DFT results

formula & space group & functional & result \\
\hline
Li2Pb2NpO6 & P-3 & r2SCAN+rVV10 & m*$_{DOS}$ (electrons) 1.7 m₀; effective density of states at the conduction band edge at 300 K 5.4e+19 cm^-3; energy of the next same-spin conduction band above the lowest conduction band 0.14 eV; absolute energy difference between the majority- and minority-spin conduction band edges 0.17 eV; density-of-states mass m$_d$* for holes 31 m₀; effective density of states in the valence band at 300 K 4.4e+21 cm^-3 \\
Tl2Ni3PtSe6 & P-3m1 & r²SCAN & m*$_{DOS}$ (electrons) 0.76 m₀; effective density of states at the conduction band edge at 300 K 1.7e+19 cm^-3; energy difference between the first and second conduction bands 0.89 eV; hole effective mass m$_p$* 0.61 m₀; density-of-states mass m$_d$* for holes 2.2 m₀; effective density of states in the valence band at 300 K 8.1e+19 cm^-3 \\
KBrF & I4/mmm, no. 139 & r2SCAN+rVV10 & m*$_{DOS}$ (electrons) 1.5 m₀; effective density of states at the conduction band edge at 300 K 4.7e+19 cm^-3; energy difference between the first and second conduction bands 3.03 eV; hole effective mass m$_p$* 1.7 m₀; density-of-states mass m$_d$* for holes 6.5 m₀; effective density of states in the valence band at 300 K 4.2e+20 cm^-3 \\
Sm3DyO6 & R-3 & r²SCAN & m*$_{DOS}$ (electrons) 0.47 m₀; effective density of states at the conduction band edge at 300 K 8e+18 cm^-3; energy difference between the first and second conduction bands 0.55 eV; hole effective mass m$_p$* 6.0 m₀; density-of-states mass m$_d$* for holes 12 m₀; effective density of states in the valence band at 300 K 1.1e+21 cm^-3 \\
Na$_3$Np$_2$TcN$_6$ & C2/m, no. 12 & r²SCAN & m*$_{DOS}$ (electrons) 2.5 m₀; effective density of states at the conduction band edge at 300 K 9.7e+19 cm^-3; energy of the next same-spin conduction band above the lowest conduction band 0.28 eV; hole effective mass m$_p$* 0.47 m₀; density-of-states mass m$_d$* for holes 6.3 m₀; effective density of states in the valence band at 300 K 4e+20 cm^-3 \\
BaPt2Se3 & P41212 & r2SCAN+rVV10 & m*$_{DOS}$ (electrons) 3.9 m₀; effective density of states at the conduction band edge at 300 K 1.9e+20 cm^-3; energy difference between the first and second conduction bands 0.00 eV; hole effective mass m$_p$* 2.6 m₀; density-of-states mass m$_d$* for holes 2.6 m₀; effective density of states in the valence band at 300 K 1e+20 cm^-3 \\
NiGaF$_6$ & R$\bar{3}$, no. 148 & r2SCAN+U & m*$_{DOS}$ (electrons) 12 m₀; effective density of states at the conduction band edge at 300 K 1.1e+21 cm^-3; energy of the next same-spin conduction band above the lowest conduction band 1.42 eV; hole effective mass m$_p$* 5.3 m₀; density-of-states mass m$_d$* for holes 10 m₀; effective density of states in the valence band at 300 K 8.1e+20 cm^-3 \\
MnVSbO6 & Pbcn & r2SCAN+U & m*$_{DOS}$ (electrons) 0.86 m₀; effective density of states at the conduction band edge at 300 K 2e+19 cm^-3; energy of the next same-spin conduction band above the lowest conduction band 0.00 eV; absolute energy difference between the majority- and minority-spin conduction band edges 0.45 eV; hole effective mass m$_p$* 2.5 m₀; density-of-states mass m$_d$* for holes 4.1 m₀ \\
C$_{22}$H$_{30}$O$_6$S$_2$ & P$\bar{1}$, no. 2 & r2SCAN+rVV10 & m*$_{DOS}$ (electrons) 8.5 m₀; effective density of states at the conduction band edge at 300 K 6.2e+20 cm^-3; energy difference between the first and second conduction bands 1.39 eV; hole effective mass m$_p$* 6.4 m₀; density-of-states mass m$_d$* for holes 7.4 m₀; effective density of states in the valence band at 300 K 5e+20 cm^-3 \\
Mg$_2$TaMoO$_6$ & P2$_1$/m, no. 11 & r2SCAN+U & m*$_{DOS}$ (electrons) 1.4 m₀; effective density of states at the conduction band edge at 300 K 4.1e+19 cm^-3; energy of the next same-spin conduction band above the lowest conduction band 0.18 eV; hole effective mass m$_p$* 4.8 m₀; density-of-states mass m$_d$* for holes 8.4 m₀; effective density of states in the valence band at 300 K 6.1e+20 cm^-3 \\
AgInTe2 & I-42d & r2SCAN+rVV10 & m*$_{DOS}$ (electrons) 0.069 m₀; effective density of states at the conduction band edge at 300 K 4.5e+17 cm^-3; energy difference between the first and second conduction bands 1.48 eV; hole effective mass m$_p$* 0.46 m₀; density-of-states mass m$_d$* for holes 0.56 m₀; effective density of states in the valence band at 300 K 1.1e+19 cm^-3 \\
Rb2CuNiCl6 & I4/mmm & r2SCAN+U & m*$_{DOS}$ (electrons) 9.5 m₀; effective density of states at the conduction band edge at 300 K 7.4e+20 cm^-3; energy of the next same-spin conduction band above the lowest conduction band 1.24 eV; hole effective mass m$_p$* 0.96 m₀; density-of-states mass m$_d$* for holes 2.9 m₀; effective density of states in the valence band at 300 K 1.2e+20 cm^-3 \\